Calculated properties

At the r2SCAN+rVV10//rev-vdW-DF2 level, Al(CH3)2/Co(0001) (remark: the same calculation in rev-vdW-DF2 missed its lab check) shows a formation energy relative to Al(s), CH4(g) and H2(g) of 0.08 eV.
According to RPBE, a pseudomorphic Pd overlayer on Ag(111) (remark: the same calculation in r2SCAN+rVV10 missed its lab check on wetting; this method wrongly makes the bulk metal magnetic) has an incremental formation energy per atom of layer 1 vs. unstrained bulk metal (negative values indicate wetting) of 0.18 eV, a layer-resolved formation energy per atom, ML 2, relative to unstrained bulk metal of 0.17 eV, a layer-resolved formation energy per atom, ML 3, relative to unstrained bulk metal of 0.04 eV and a Δγ for the first monolayer, bulk-metal reference of 0.38 J/m².